DFT results

Q: What does PBEsol give for zinc metasilicate ilmenite (at 10 GPa) (remark: without LO-TO splitting)?
A: The highest zone-center phonon frequency is 807 cm-1.

Q: What does r²SCAN give for Sr2IrCd [Cm] (+0.75% biaxial strain in the (001) plane) (remark: without LO-TO splitting)?
A: The highest zone-center phonon frequency is 172 cm-1.